Calculated properties

r2SCAN+rVV10 run on amorphous SiOₓ with x = 1.75 (modelled as Si40O70), one H2O molecule, at one cell's lowest site, centred 2.84 Å from the nearest atom of the undisturbed glass, closest contact H to O 2.13 Å (remark: not checked against measurements; the glass is a bond-switching model) finished: dissolution energy (referenced to the free gas, negative if favorable) = -0.52 eV, change in zero-point energy on dissolution = 0.09 eV
r2SCAN+rVV10 run on monoclinic (P21/c) HfO2 with Ce on 12.5% of the cation sites, with the dopants filling adjacent cation planes in turn, normal to the polar phase's c axis, stress-free, Hf28Ce4O64 cell finished: mean Bader net atomic charge on cerium = 2.40 e, mean Bader net atomic charge on hafnium = 2.72 e, mean Bader net atomic charge on oxygen = -1.34 e
B2GP-PLYP-D3(BJ)//ωB97X-D3(BJ) run on gas-phase ion-pair formation e⁻ + GaH2Ph → GaH2⁺ + Ph⁻ + e⁻ (remark: not checked against measurements) finished: 0 K thermochemical limit for the reaction = 9.70 eV
HSE06 run on ScAl7N8 (space group Cm, no. 8), Si on the Al site, an ordered alloy, on the 4b site with 4 N neighbours at a mean 1.89 Å (remark: a lower state may be missing; a charge may not be stable; this method missed its lab check on levels) finished: ZPL energy for hole capture by the 0 charge state = 5.16 eV, Franck–Condon shift for hole capture at charge 0 = 1.23 eV, average phonon energy for hole capture in charge state 0 = 76 meV, S (Huang–Rhys, lower bound) for h⁺ capture at q = 0 = 16.1, classical activation barrier to radiationless hole capture at a centre of charge 0 = 3.13 eV, peak emission energy Eem for hole capture at charge 0 (if radiative) = 3.93 eV
scalar-relativistic ωB97M-V run on an isolated pair of neutral Sb and Ir atoms, lowest electronic state found, relative to the separate atoms (remark: not checked against measurements) finished: potential energy of interaction with the atoms 0.4 Å apart = 8502.1 eV, potential energy of interaction with the atoms 0.45 Å apart = 5909.6 eV, potential energy of interaction with the atoms 0.5 Å apart = 4247.2 eV, potential energy of interaction with the atoms 0.6 Å apart = 2352.6 eV, potential energy of interaction with the atoms 0.7 Å apart = 1353.3 eV, potential energy of interaction with the atoms 0.8 Å apart = 800.3 eV
PBEsol run on Zr3Pd4 (space group R-3, no. 148), r2SCAN structure finished: product of bulk resistivity and electron mean free path for current along a, with constant mean free path = 27.2 ×10⁻¹⁶ Ω m², ρλ along the c axis at constant λ = 15.0 ×10⁻¹⁶ Ω m², product of bulk resistivity and electron mean free path ρ0λ (constant λ, conductivity averaged over directions) = 21.4 ×10⁻¹⁶ Ω m²
transition-state theory on optB88-vdW//r2SCAN+rVV10 run on fully H-covered 4H-SiC(0001) with one adatom on each top Si site, reaction Mo(CO)6 → Mo(CO)5* + CO, 0.98 nm² cell, gas at 10 Pa (remark: r2SCAN+rVV10 missed its lab check on sticking probabilities; on the hexagonally stacked one of this polytype's two terraces; the saddle may be that of another motion) finished: common logarithm of the net per-site reaction rate in s⁻¹ at 150 °C, competition from other reactions ignored = -12.5, common logarithm of the net per-site reaction rate in s⁻¹ at 250 °C, competition from other reactions ignored = -9.9, common logarithm of the net per-site reaction rate in s⁻¹ at 350 °C, competition from other reactions ignored = -8.0, common logarithm of the net per-site reaction rate in s⁻¹ at 450 °C, competition from other reactions ignored = -6.7
r²SCAN run on amorphous In-Ga-Zn oxide (In:Ga:Zn = 2:2:1), O atom (bonded to 3 In at 2.00 to 2.10 Å), defect-free, quenched sample 1 (remark: such values missed their lab check; a learned potential made the glass) finished: C_Q(¹⁷O) = 4.46 MHz, EFG asymmetry parameter η = 0.58
PBEsol on rescaled r2SCAN geometries run on IrAl (space group Pm-3m) (remark: not checked against measurements) finished: bulk ballistic G/A along [1-10] (T = 300 K) = 0.321 ×10¹⁵ S/m²
r2SCAN+rVV10//rev-vdW-DF2 run on decomposition of adsorbed RuO(chd) to adsorbed RuO and adsorbed 1,3-cyclohexadiene on Ru(10-15), chd: 1,3-cyclohexadiene (remark: this method puts whole depositions too far uphill) finished: reaction energy with each species adsorbed separately = -0.43 eV
B2GP-PLYP-D3(BJ)//ωB97X-D3(BJ) run on gaseous GaMe2Ph, name: dimethyl(phenyl)gallium (remark: not checked against measurements) finished: vertical ionization potential = 9.06 eV, adiabatic ionization potential = 8.49 eV, adiabatic electron affinity = 0.06 eV, anion vertical electron detachment energy (VEDE) = 0.80 eV
rev-vdW-DF2 run on Pd_3/GaN(10-10) (clean surface), unreacted with the surface (remark: the same calculation in r2SCAN+rVV10 missed its lab check) finished: energy of the heaped or upright form less the flat-lying form = 1.16 eV
r2SCAN+rVV10 run on silicon (111) surface, fully hydrogen-terminated with one H per top Si atom, after adsorbing 3.5 HF per nm², 1.15 nm² cell (remark: a rebuilt layer, which a real surface needn't reach; from a provisional projection) finished: mean ICOHP of the intact Si–Si back bonds before modification, for surface Si bonded to 1 H of the added atoms = -5.54 eV, bond-averaged ICOHP for intact back bonds from surface Si with 1 added H to neighboring Si, after modification = -5.58 eV
PBEsol run on fcc Ir (space group Fm-3m), Sn migration by the vacancy mechanism, path: the lowest for long-range travel, on Ir's site, paired with a vacancy of Ir (remark: this method missed its lab check) finished: minimum eigenvalue of ΔPij = Pij(saddle) − ⟨Pij(ground state)⟩, averaged over orientations, P being the elastic dipole tensor (positive for expansion) = -0.2 eV, intermediate principal value of the saddle-point elastic dipole tensor relative to the orientation-averaged ground state (positive = expansive) = 4.1 eV, largest principal value of the saddle-point elastic dipole tensor relative to the orientationally averaged ground-state dipole tensor (positive for lattice expansion) = 18.9 eV
PBEsol + Boltzmann transport with a constant mean free path run on BaPd2As2 (space group I4/mmm, no. 139), r2SCAN structure (remark: the same calculation in r2SCAN missed its lab check; a component's sign depends on the scattering that is assumed; so anisotropic that a polycrystal's value can lie far from the mean) finished: low-field Hall coefficient R0 for H ∥ a at T = 295 K = -0.364 ×10⁻¹⁰ m³/C, low-field ordinary Hall coefficient RH at 295 K for B ∥ c = 1.64 ×10⁻¹⁰ m³/C, ordinary RH at 295 K (low-field limit, directional average, negative if electron-like) = 0.304 ×10⁻¹⁰ m³/C
HSE06 at r2SCAN's lattice run on beta-trisilicon tetranitride, P on the Si site neighboring C on the Si site, charge 0, C1 symmetry, local vibrational mode: the highest of 4, mainly a stretch of N-P finished: mode frequency (harmonic) = 1309 1/cm
rev-vdW-DF2 run on atomic hydrogen on Al-terminated gamma-TiAl(110), 1.37 nm² cell finished: electron work function at a surface coverage of 0.7 nm⁻² = 4.25 eV, average Bader charge per adsorbate at a coverage of 0.7 nm⁻² = -0.81 e, electron work function at a surface coverage of 2.2 nm⁻² = 4.18 eV, average Bader charge per adsorbate at a coverage of 2.2 nm⁻² = -0.81 e, electron work function at a surface coverage of 4.4 nm⁻² = 4.07 eV, average Bader charge per adsorbate at a coverage of 4.4 nm⁻² = -0.83 e
r2SCAN ΔSCF on r2SCAN+rVV10 geometries run on clean NiAl(110), C atom (bonded to 3 H and N; one of 2 alike) of intact adsorbed SiH3(NMe2), coverage 1.08 per nm² (remark: not checked against measurements) finished: core-level C 1s binding-energy shift (relative to C bonded to 3 H and N in gaseous SiH3(NMe2), after adding the adsorbate-free surface's work function) = -0.81 eV, initial-state part of the C 1s shift (relative to C bonded to 3 H and N in gaseous SiH3(NMe2), after adding the adsorbate-free surface's work function) = 1.37 eV, final-state (screening) part of the C 1s shift (relative to C bonded to 3 H and N in gaseous SiH3(NMe2), after adding the adsorbate-free surface's work function) = -2.18 eV
LAK on r2SCAN geometries run on amorphous indium-zinc oxide (1:5 In:Zn), Zn atom (bonded to 4 O; 3.35 Å from the defect) at an O vacancy (charge 0; the missing O was bonded to 1 In and 3 Zn; nearest metals Zn at 1.6 Å, Zn at 1.7 Å, In at 2.2 Å, Zn at 2.6 Å and Zn at 3.1 Å) (remark: such values missed their lab check; a learned potential made the glass) finished: C_Q (e²qQ/h) of ⁶⁷Zn = 24.6 MHz
DD-RSH-CAM run on beta-gallium sesquioxide (space group C2/m, no. 12), Cd on the Ga site, on the 4i site with 6 O neighbours at a mean 2.00 Å (remark: may be too shallow; this method missed its lab check on levels) finished: ZPL position for electron capture by a center of charge 0 = 3.61 eV, lattice reorganization energy λ (e⁻ capture, initial q = 0) = 1.37 eV, mean phonon energy Eph for capture of an electron by the 0 charge state = 51 meV, lower limit of the Huang-Rhys parameter for electron capture at q = 0 = 26.9, classical barrier for nonradiative electron capture in the 0 charge state = 0.91 eV, emission maximum assuming radiative electron capture by a center of charge 0 = 2.24 eV
rev-vdW-DF2 on r2SCAN+rVV10 geometries run on hydrogenated a-SiC containing 42 atom % H (Si40C44H60 supercell), reaction Si-Si + H2 → Si-H + H-Si of one molecule with one Si-Si bond, at one 2.41 Å bond picked as typical, with the attacked Si bonded to 3 C and 1 Si, and the leaving Si to 3 C and 1 Si at angles of 100°, 104° and 118° to the bond (remark: not checked against measurements; the glass is a bond-switching model; other bonds change too; the molecule is no longer intact at the start) finished: initial-state energy (molecule next to the bond) referenced to the free gas and the bare glass = 1.87 eV
PBEsol + Landauer transport run on the Σ9 (111)/(-1-15)[1-10] asymmetric tilt grain boundary in fluorite CoSi2 (remark: the same calculation in r2SCAN missed its lab check on pure metals' clean boundaries) finished: ASR (area-specific resistance) = 1.67 fΩ m², average electron reflection coefficient, incident from the (111) grain = 58.4 %, average electron reflection coefficient, incident from the (-1-15) grain = 57.1 %, Landauer conductance per unit cross-sectional area = 0.3459 ×10¹⁵ S/m²
scalar-relativistic LDA run on an isolated pair of neutral Tc and Hg atoms, lowest electronic state found, head-on collision, by centre-of-mass energy (remark: not checked against measurements) finished: apsis of the collision at 1000 eV = 0.739 Å, apsis of the collision at 3000 eV = 0.541 Å
RPBE//r2SCAN+rVV10 run on α-cristobalite SiO2(101) hydroxylated with 4.9 single silanols per nm², with Cl in place of 2.5 OH per nm², 1.63 nm² cell finished: ΔV_vac relative to the unmodified surface, referenced to the bulk-like potential in the slab interior = 0.39 eV